A surface Al atom (bonded to 6 Ni and 4 Al, and to O of the adsorbate; 0.1 Å above the adsorbate-free surface's top heavy atom) beside intact adsorbed H2O on bare (110) face of NiAl (adsorbate coverage of 1.08 per nm²) was studied in PBEsol ΔSCF on r2SCAN+rVV10 geometries (remark: its lab check passed, but had no case like this; its calibration, in a metal, may not carry over), where its core-level Al 2p3/2 binding energy (from the Fermi level, calibrated to one measured line) equals 72.88 eV.

A surface Al atom (bonded to 6 Ru and 3 Al, and to Cl of the adsorbate; level with the adsorbate-free surface's top heavy atom; one of 2 alike) beside reacted WCl5 (split into Cl3W (on Al and Ru) and 2 × Cl (on Al and Ru)) on bare (110) face of RuAl (adsorbate coverage of 1.00 per nm²) was studied in r2SCAN ΔSCF on r2SCAN+rVV10 geometries (remark: its lab check passed, but had no case like this; its calibration, in a metal, may not carry over; other products may be lower), where its core-level Al 2p3/2 binding energy (from the Fermi level, calibrated to one measured line) equals 72.25 eV.

An Al atom (bonded to 3 Cl, and to O of the surface) of intact adsorbed Al2Cl6 on OH-terminated α-cristobalite SiO2(101) bearing 4.9 single Si–OH groups per square nanometer (adsorbate coverage of 0.61 per nm²) was studied in PBEsol ΔSCF on r2SCAN+rVV10 geometries (remark: its lab check passed, but had no case like this; partly dissociated, with a bond stretched by over 18%; its calibration, in a metal, may not carry over; at best metastable, as a reacted form is lower), where its core-level Al 2p3/2 binding energy (from the vacuum level of the adsorbate-free surface, calibrated to one measured line) equals 81.34 eV.

Within HSE06 ΔSCF on r2SCAN+rVV10 geometries, a surface Al atom (bonded to 5 O; 1.4 Å below the adsorbate-free surface's top heavy atom) beside intact adsorbed BCl3 on hydroxylated α-Al2O3(0001) termination with 15.3 μ-OH/nm² (adsorbate coverage of 0.73 per nm²) (remark: its lab check passed, but had no case like this; its calibration, in a metal, may not carry over; a bond of the surface opens) is found to have a core-level Al 2p3/2 binding energy (from the vacuum level of the adsorbate-free surface, calibrated to one measured line) of 77.92 eV.

A surface Al atom (bonded to 3 N, and to C of the adsorbate; 0.2 Å above the adsorbate-free surface's top heavy atom) beside reacted AlMe2Cl (split into CH3AlCl (on Al and N) and CH3 (on Al)) on bare (10-10) face of AlN (adsorbate coverage of 1.08 per nm²) was studied in HSE06 ΔSCF on r2SCAN+rVV10 geometries (remark: its lab check passed, but had no case like this; its calibration, in a metal, may not carry over; other products may be lower), where its core-level Al 2p3/2 binding energy (from the vacuum level of the adsorbate-free surface, calibrated to one measured line) equals 77.48 eV.

Within PBEsol ΔSCF on r2SCAN+rVV10 geometries, an Al atom (in C3H10AlN; bonded to H and N, and to Ni and Si of the surface) of reacted AlH3(NMe3) (split into C3H11AlN (on Ni and Si) and H (on Si)) on bare NiSi(010), in the setting Pnma, whose b is the shortest axis (coverage 0.89 per nm²) (remark: its lab check passed, but had no case like this; the thin slab distorts; the surface is metastable, as it has a lower form; its calibration, in a metal, may not carry over; other products may be lower) is found to have a core-level Al 2p3/2 binding energy (from the Fermi level, calibrated to one measured line) of 73.51 eV.